Computed values

| formula | space group | system | functional | remark | result | experiment |
|---|---|---|---|---|---|---|
| Ti<sub>2</sub>MoAl | P4/mmm | - | r²SCAN | - | density of states N(E) averaged over approximately E<sub>F</sub> ± 0.2 eV 0.610 states/eV per atom; average band velocity magnitude at E<sub>F</sub> 3.859 10⁵ m/s; shear modulus (VRH average) 62.56 GPa; VRH-averaged elastic modulus E 164.0 GPa; single-crystal elastic constant C11 238.9 GPa; single-crystal elastic constant C12 111.1 GPa | - |
| ScAl6GaN8 | P3m1 | - | r²SCAN | - | optical absorption threshold at 10 per micron 4.360 eV; optical reflectivity at a wavelength of 589 nm 14.45 %; index of refraction at 589 nm 2.227; extinction coefficient k at 589 nm 0.000; index of refraction at 193 nm 2.729; extinction coefficient k at 193 nm 0.738 | - |
| NbMo2Se2Te4 | P3m1 | - | optPBE-vdW | - | E<sub>form</sub> -0.44 eV per atom | - |
| chalcopyrite ZnGeP2 | I-42d | - | HSE | - | unit-cell parameter a 5.471 Å; c-axis lattice parameter 10.74 Å; theoretical density 4.133 g cm⁻³; mean nearest-neighbour distance 2.342 Å; shortest Zn–neighbor distance in the first coordination shell 2.379 Å; longest Zn bond length in the first coordination shell 2.379 Å | a = 5.465, c = 10.708 Å (chalcopyrite, single crystal), density 4.17 g/cm³ (chalcopyrite) |
| Pb<sub>3</sub>SnSe<sub>3</sub>Te | Amm2 | -3% biaxial strain parallel to (001) | SCAN | doubtful: this method may have relaxed the cell to another structure than the given one | ΔE vs. the undeformed cell 15.54 meV/atom; average in-plane normal stress (+ tensile, − compressive) -3.033 GPa | - |
| RbBaP | F-43m | on the lattice of KBaP | RS-DDH | - | optical absorption threshold at 10 per micron 2.679 eV; optical reflectivity at a wavelength of 589 nm 22.96 %; index of refraction at 589 nm 2.839; extinction coefficient k at 589 nm 0.054; index of refraction at 193 nm 1.321; extinction coefficient k at 193 nm 1.605 | - |
| TaRhAuZn | I-4m2 | - | OFR2 | - | density of states N(E) averaged over approximately E<sub>F</sub> ± 0.2 eV 0.943 states/eV per atom; average band velocity magnitude at E<sub>F</sub> 2.293 10⁵ m/s | - |
| V<sub>5</sub>Ir | Cmmm | 8 GPa | GGA-PBEsol | - | optical reflectivity at a wavelength of 589 nm 62.66 %; index of refraction at 193 nm 1.040 | - |
| ZrTi<sub>2</sub>PdNi<sub>3</sub>P<sub>4</sub> | Pm | -1.5% biaxial strain parallel to (001) | r²SCAN | - | longest Zr bond length in the first coordination shell 2.944 Å; lattice strain perpendicular to the (001) planes 1.214 % | - |
| TaTi<sub>5</sub> | P6/mmm | - | MS0 | - | calculated E<sub>g</sub> 0.00 eV | - |
| TaMoCo5Ru | P4/mmm | - | MACE-MPA-0 (machine-learned potential) | - | compression modulus 243 GPa | - |
| Mn<sub>2</sub>Co<sub>4</sub>AlSi | R-3m | - | PET-OMat-S (machine-learned potential) | without LO-TO splitting | highest phonon wavenumber at q = 0 (without LO–TO splitting) 346 cm-1 | - |
| SrMnGa | P4/nmm | - | GGA-PBEsol | - | theoretical density 5.014 g cm⁻³; mean nearest-neighbour distance 2.764 Å; unit-cell parameter a 4.394 Å; c-axis lattice parameter 7.284 Å; average distance from the Ga site to its 4 nearest neighbors 2.530 Å | - |
| Cs<sub>4</sub>Cu<sub>2</sub>PSb | Amm2 | - | DSH | - | calculated E<sub>g</sub> 2.15 eV | - |
| Mn<sub>3</sub>Pt<sub>5</sub> | P2/m | +0.5% biaxial strain parallel to (001) | r²SCAN | - | calculated E<sub>g</sub> 0.00 eV | - |
| CoPd<sub>2</sub> | Immm | ↑↑ spin arrangement | LDA | - | density of states N(E) averaged over approximately E<sub>F</sub> ± 0.4 eV 1.127 states/eV per atom; near-E<sub>F</sub> spin polarization -63.47 %; largest local spin magnetic moment μ<sub>spin</sub> 2.046 μ_B | - |
| SrHfP2O8 | P-3m1 | - | BEEF-vdW | - | E<sub>form</sub> -2.90 eV per atom | - |
| Cs<sub>3</sub>RbOI<sub>2</sub> | Immm | - | GGA-PBEsol | - | calculated direct band gap 0.945 eV | - |
| C<sub>34</sub>H<sub>54</sub>Te<sub>2</sub> | P-1 | - | HISS | - | calculated direct band gap 3.214 eV; hole effective mass m<sub>h</sub>* harmonically averaged over directions 1.655 mₑ | - |
| Rh3Sn4 | R-3m | - | GGA-PBEsol | - | E<sub>form</sub> -0.38 eV per atom | - |
| In<sub>6</sub>MoO<sub>12</sub> | R-3 | - | BLYP | doubtful: it includes the strain energy of another functional's geometry | E<sub>form</sub> -1.64 eV per atom | - |
| Cd<sub>2</sub>SnZn<sub>2</sub>Te<sub>5</sub> | Cc | - | WC | doubtful: it includes the strain energy of another functional's geometry | ΔE relative to the Imm2 configuration -9.632 meV/atom | - |
| Pd6Ge2Si | P-62m | - | GGA-PBEsol | - | single-crystal elastic constant C33 199.8 GPa; single-crystal elastic constant C44 93.12 GPa; Poisson's ratio ν<sub>H</sub> in the Hill approximation 0.366; longitudinal acoustic velocity (polycrystalline average) 5.021 km/s; polycrystalline transverse sound velocity 2.307 km/s; Debye temperature from elastic constants 318.1 K | - |
| TiTa2W6 | P-31m | - | GGA-PBEsol | - | density of states N(E) averaged over approximately E<sub>F</sub> ± 0.2 eV 0.678 states/eV per atom | - |